compound	symmetry	functional	VB1–VB2 splitting [eV]
orthorhombic Cs3OsH7	No. 42	r²SCAN	0.00
monoclinic Sr2TiO(PO4)2	No. 9	r²SCAN	0.00
triclinic MgZr(PO4)2·4H2O	No. 2	r²SCAN	0.01
monoclinic Na2SrMg(PO4)2	No. 15	r²SCAN	0.00
Ba4Ti11O26	P1	r²SCAN	0.04
triclinic C10H15N9Zn	No. 2	r2SCAN+rVV10	0.00
monoclinic K3AlO3	No. 12	r²SCAN	0.01
orthorhombic K2SeS2	No. 36	r2SCAN+rVV10	0.20
hexagonal RbTlY2S4	No. 187	r2SCAN+rVV10	0.49
monoclinic Rb2Li2ZrO4	No. 12	r²SCAN	0.17
Sn2P2S6	C2/m	r2SCAN+rVV10	0.29
Li4TbHo3Te8	R-3m	r2SCAN+rVV10	0.00
monoclinic Rb2AgCl7	No. 12	r2SCAN+rVV10	0.06
tetragonal KLi2VO4	No. 121	r²SCAN	0.00
monoclinic C7H5ClN2O3	No. 14	r2SCAN+rVV10	0.00
NiPt3O8	R-3m	r2SCAN+rVV10	0.22
Sr2HfSe4	Pbam	r2SCAN+rVV10	0.31
triclinic C11H9Cl2N3O	No. 2	r2SCAN+rVV10	0.07
rhombohedral Pb4Y3BiO14	No. 166	r²SCAN	0.00
triclinic Cs2ZnP2Se6	No. 2	r2SCAN+rVV10	0.00
rhombohedral LiZr2(AsO4)3	No. 167	r²SCAN	0.00
trigonal Ba2PdPtO6	No. 164	r²SCAN	0.00
Rb5KO3	P2/m	r2SCAN+rVV10	0.00
half-Heusler TiNiPb	-	r²SCAN	0.00